Calculated properties

PBE0 run on TaNbO5 [Pm], -2.25% uniaxial strain along [100], other dimensions held finished: calculated smallest direct gap = 4.332 eV
PET-OMat-S (machine-learned potential) run on ordered In0.5Al0.5N [P3m1, #156] finished: volume = 13.3 Å³/atom
AM05 run on cubic perovskite AlBiO3 [Pm-3m], at 5 GPa (remark: doubtful) finished: hole mass (harmonic mean over directions) = 1.186 m_e
PBEsol run on NaNiO2 [Cmcm, #63], spin-unpolarized finished: energy relative to the ferromagnetic start = 131.7 meV per Ni atom
r²SCAN run on GdCo3B2 [P6/mmm, #191], -3% [0001] uniaxial strain finished: density of states within about 0.2 eV of the Fermi level = 0.323 states/eV per atom, spin polarisation near the Fermi level = 10.72 %, largest spin moment on one atom = 6.761 μB
r²SCAN+D4 run on Cs2Tl2Br3Cl3 [Fmm2, #42], +1.6% [010] uniaxial strain finished: electron effective mass = 0.29 m_e
PBE run on Sc2GaAlO6 [R3, #146] finished: calculated band gap = 4.54 eV
PBE run on SnGeRhVTe6, free-standing 2D crystal finished: formation energy = -0.19 eV/atom
r²SCAN run on AuInSe2 [P-4m2, #115] finished: density = 7.057 g/cm³, mean distance to the nearest neighbour = 2.610 Å, lattice constant a = 4.263 Å, lattice constant c = 6.083 Å, mean distance from the Au site to its 4 nearest neighbours = 2.601 Å
LDA run on ordered In0.5Ga0.5Sb [Cm, #8] finished: lattice constant a = 14.73 Å, lattice constant b = 4.430 Å, lattice constant c = 12.52 Å, density = 5.780 g/cm³, mean distance to the nearest neighbour = 2.670 Å
PBE run on YTaO4 [P-4m2], at 9 GPa finished: calculated band gap = 2.40 eV [experiment: YTaO4 (phase not stated) at ambient pressure: optical gap 5.0 eV (luminescence excitation spectrum)]
LDA run on SnS2 [I-42d, #122] finished: lattice constant a = 5.377 Å, lattice constant c = 10.44 Å, density = 4.023 g/cm³, mean distance to the nearest neighbour = 2.401 Å, shortest distance from Sn to its first shell of neighbours = 2.401 Å, longest distance from Sn to its first shell of neighbours = 2.401 Å [experiment: SnS2 (α): density 4.5 g/cm³]